We ran DFT-r2SCAN on the (110) facet of cubic HfIrCoAl (space group No. 216) (4.3-Å-thick slab) and found that its density of states within about 0.2 eV of the Fermi level is 0.487 states/eV per atom, its spin polarisation near the Fermi level is -35.10 % and its largest spin moment on one atom is 1.120 μB.
When SrMnF6 (space group R-3m) is calculated with PBEsol+U, the hole mass (harmonic mean over directions) is 2.867 m_e, the shear modulus (Hill average) is 26.75 GPa, the Young's modulus (Hill average) is 70.82 GPa, the elastic constant C11 is 93.01 GPa, the elastic constant C12 is 54.49 GPa and the elastic constant C13 is 40.06 GPa.
When Y7Ni2TeSe (space group Imm2) is calculated with DFT-r2SCAN, the mean distance from Se to its 7 nearest neighbours is 3.051 Å.
We ran PET-OMat-S (machine-learned potential) on the (110) facet of tetragonal Sc5Co4Ga (space group No. 123) (4.4-Å-thick slab) and found that its surface energy is 1.34 J/m2.
When Nb-site Y in 1T-niobium diselenide (site fraction 1/9) is calculated with DFT-r2SCAN (remark: doubtful: it includes the strain energy of another functional's geometry), the substitution energy is -1.65 eV.
We ran optPBE-vdW on Sn-site Pb in trigonal SnPt4Se10 (space group No. 164) (site fraction 1/4) and found that its density of states within about 0.4 eV of the Fermi level is 0.222 states/eV per atom.
When orthorhombic Sc2Pd2Ga (space group No. 71) is calculated with DFT-PBEsol, the theoretical band gap is 0.00 eV.
When the (001) facet of orthorhombic MnRhP (space group No. 62) (10.5-Å-thick slab) is calculated with DFT-r2SCAN, the surface energy is 1.48 J/m2.